Calculated properties

We ran r2SCAN on hexagonal W2Re3Os4B (No. 194) (non-spin-polarized) and found that its density is 20.39 g/cm³, its cohesive energy is 7.63 eV/atom and its states at Fermi level is 0.536 per eV per atom.